formula	space group	theory	volume [Å³/atom]
BeZn2STe2	Imm2	DFT-PBEsol	22.8
GdSiO	C2/m	hybrid DFT (HSE06)	17.8